DFT results

DFT (PBE) gives CoNiSi4 (I41/amd) an a-axis length of 5.388 Å, a c-axis lattice parameter of 10.73 Å, a mass density of 4.905 g cm⁻³, a mean distance to the closest neighbouring atom of 2.322 Å, a shortest Si nearest-neighbour distance of 2.318 Å and a longest Si–neighbour distance in the first coordination sphere of 2.341 Å. DFT (PBE) gives hexagonal Pb1 Si1 (P6$_{3}$mc) a calculated E$_{g}$ of 0.0 eV. In experiments on AlSb (F-43m), the Young's modulus is 83 GPa (polycrystal, 298 K). In experiments on AlSb (zincblende, F-43m), the shear modulus is 31.1 GPa (isotropic polycrystal average). DFT-LDA gives wurtzite AlSb a Hill-averaged shear modulus G$_{H}$ of 29.59 GPa, an aggregate Young's modulus Y (VRH) of 75.57 GPa, an elastic stiffness coefficient c$_{11}$ of 100.0 GPa, an elastic stiffness coefficient c$_{12}$ of 39.16 GPa and an elastic stiffness coefficient c$_{13}$ of 28.22 GPa. DFT (r2SCAN) predicts that a two-dimensional structure of Ga1 Te1 (keeping the GaSe lattice) has a valence band maximum below the vacuum level of 4.7 eV. PET-OMat-S (machine-learned potential) gives HgCdZn2O4 (P3m1) a Hill-averaged shear modulus G$_{H}$ of 25.13 GPa, an aggregate Young's modulus Y (VRH) of 69.45 GPa, an elastic stiffness coefficient c$_{11}$ of 123.1 GPa, an elastic stiffness coefficient c$_{12}$ of 74.56 GPa, an elastic stiffness coefficient c$_{13}$ of 78.24 GPa and an elastic stiffness coefficient c$_{33}$ of 194.8 GPa. rev-vdW-DF2 gives CdI2-type HfSe$_{2}$ a min. optical phonon freq. at Γ (imag. as negative) of 94.06 cm⁻¹. PET-MAD-S 1.6 (machine-learned potential) gives rhombohedral Cd2 Pb2 S5 Sn1 (R3m) a min. optical phonon freq. at Γ (imag. as negative) of 33.56 cm⁻¹. mBJ predicts that orthorhombic As2 Ge1 Mg1 (Pna2$_{1}$) has a harmonic mean of the directional hole effective masses of 0.318 m₀. rigid-ion Morse (force field) predicts that orthorhombic O4 Si1 Zr1 (Cmmm) (at 12 GPa) has a min. optical phonon freq. at Γ (imag. as negative) of -230.7 cm⁻¹. DFT (PBEsol) gives orthorhombic Ge2 Ti1 W1 (Pmm2) (-0.75% [001] uniaxial strain) a V/N of 15 Å3/atom. DFT (PBE) predicts that rhombohedral Ru3 W1 (R$\bar{3}$m) (remark: doubtful: it includes the strain energy of another functional's geometry) has a heat of formation of 0.4 eV atom⁻¹. DFT (PBEsol) gives tetragonal Ba1 O6 Sr1 Ti2 (I4mm) ((001) in-plane biaxial strain of +2.4%) (remark: doubtful) a harmonic mean of the directional hole effective masses of 1.159 m₀.